With r2SCAN+rVV10 with HSE06 band edges, we obtain for Cd on Te's site in MgCd3Te4 [P-43m] (in the growth that favours it most) (remark: further charges may be stable) a formation energy E_f of the defect with charge +2 for a Fermi level at the top of the valence band of 0.39 eV, a formation energy E_f of the defect with charge +1 for a Fermi level at the top of the valence band of 1.40 eV, a formation energy E_f of the defect with charge 0 for a Fermi level at the top of the valence band of 2.33 eV, a formation energy E_f of the defect with charge -1 for a Fermi level at the top of the valence band of 4.26 eV and a formation energy E_f of the defect with charge -2 for a Fermi level at the top of the valence band of 6.42 eV.
With r2SCAN, we obtain for the (121) surface of Ni4ScSi4Zr2 [Immm] (Ni-terminated, with Si beneath) a WF of 4.29 eV.
Calculations on oxygen-site chlorine complexed with interstitial hydrogen (Cl_O–H_i) in corundum (Al2O3) with HSE06 (remark: a lower state of Cl_O–H_i(+3) may be missing) yield an E_b for p-type limit, E_F = E_v (energy cost of separating the pair) of 0.67 eV.
With r2SCAN+rVV10, we obtain for ordered CrTeI0.5Br0.5 [Pmm2] a site-resolved magnetic moment (I) of -0.04 μ_B.
With r2SCAN+rVV10, we obtain for the (100) surface of B2CI5La4 [C2/m] (terminated by 2 I, with LaI2 beneath) an E_surf of 0.19 J/m^2.
Calculations on the (010) surface of Ni2O4Si [Pnma] (terminated by half a layer of Ni, with O beneath) with r2SCAN+U yield an energy of occupied surface states above the valence band maximum of 0.33 eV, an unoccupied surface-state position below the conduction band edge of 1.72 eV and a directionally averaged tensile surface stress of 0.4 N/m.
With r2SCAN with HSE06 band edges, we obtain for magnesium-site praseodymium (Pr_Mg) in BeMgP4Sn2 [I-4] (in the growth that favours it most) a formation energy for E_F in the middle of the band gap of 2.29 eV.
With r2SCAN, we obtain for the (101) surface of chalcopyrite CuS2Tl (terminated by half a layer of S, with Tl beneath) a WF of 4.44 eV.
With r2SCAN+rVV10, we obtain for the (100) surface of Sr3LaP3 [P213] (ending in half a plane of P over SrLa, from the bulk band edges) an electron affinity of 2.16 eV.
With HSE06, we obtain for Dy on the Te site in BaTeS3 [Pnma, No. 62] (remark: 4f levels left out) an ε(+1/−1) − E_v of 1.12 eV and an E_c − ε(+1/−1) of 1.56 eV.
Calculations on the (001) surface of Li2O2 [C2/m] (Li-terminated, with O beneath, from the bulk band edges) with HSE06 yield an electron affinity of 0.43 eV.
With HSE06, we obtain for the (10-1) surface of Al3CaLaO7 [P2_1] (O-terminated, with CaAlO beneath, from the bulk band edges) an ionization energy of 7.66 eV.